DFT results

When ZrN (space group Fm-3m) (lattice parameters set to TiN values) is calculated with PET-OMat-S (machine-learned potential), the G_Hill is 168.6 GPa, the E_Hill is 464.8 GPa, the C11 is 1363 GPa, the C12 is 275.1 GPa, the C44 is 55.37 GPa and the Poisson's ratio (Hill) is 0.379. Measurements on unstrained ZrN (fcc, Fm-3m) find a Young's modulus of 495 GPa. Measurements on unstrained ZrN (rock salt, Fm-3m) find a shear modulus of 153 GPa (average shear modulus).